Calculated properties

thiospinel CuTi2S4 (space group Fd-3m), Cl substituting for S, 12.5% Cl by PBE (remark: doubtful) -> DOS within ~0.4 eV of E$_F$ 0.621 states/eV per atom
InGa$_5$As$_2$P$_4$ (space group P1) by PBEsol -> formation energy per atom -0.3 eV per atom
AlCu(100) (space group C2/m), slab thickness = 17.3 Å by PBEsol -> DOS within ~0.2 eV of E$_F$ 0.320 states/eV per atom
Li$_3$Ga$_2$AlO$_6$ (space group C2/m) by MACE-MPA-0+D3(BJ) (machine-learned potential) -> cell volume per atom 9 Å3/atom
Na$_3$Cl$_2$I (space group P$\bar{3}$m1), substitutional Te impurity at the I site, 1 of 4 replaced by SCAN (remark: doubtful) -> net spin magnetic moment per cell 1 μB
MoO3-II (space group P21/m), sheet, 2 layers by LDA -> E$_{vac}$ − E$_{VBM}$ 8.6 eV [measured: MoO3 (Pnma): ionisation energy 9.5 eV]
WMo3 (space group P4/mmm), neutral Mo vacancy (next to 4 Mo and 4 W), 32-atom cell, W-rich by r²SCAN (remark: doubtful: it includes the strain energy of another functional's geometry) -> E$_f$ 3.1 eV
cadmoselite (cadmium(II) selenide), (10$\bar{1}$0) face, slab thickness = 15.2 Å by PBEsol (remark: doubtful: it includes the strain energy of another functional's geometry) -> surface energy 0.3 J m⁻²
GaTeCl (space group Pnnm) by PBE0@PBE -> theoretical lowest direct band-gap energy E$_{dir}$ 3.633 eV
Ga$_8$P$_7$N (space group Fm$\bar{3}$m) by MACE-MPA-0 (machine-learned potential) (remark: doubtful: the cell and its end members may not have kept one structure) -> alloy formation enthalpy from the Fm$\bar{3}$m parent compounds GaN and GaP 90.86 meV per atom
BaSi$_6$N$_8$ (space group Imm2), substitutional C impurity at the N site (site 3 of 3), 1 of 16 replaced by PBE -> unit cell dimension a 7.985 Å, unit cell dimension b 9.537 Å, c-axis lattice parameter 4.901 Å, ⟨d⟩ from the doped site to its 2 NNs 1.777 Å, atomic volume change ΔΩ/Ω$_0$ 0.907 %
InGa$_3$TeSe$_3$ (space group P3m1), neutral Se vacancy (site 1 of 3), -2.4% biaxial epitaxial strain on (0001) (ordered-phase indexing), 32-atom simulation cell by PBE+D3(BJ) -> average displacement of first-nearest-neighbor atoms away from the defect site -0.174 Å, maximum host-atom displacement 0.176 Å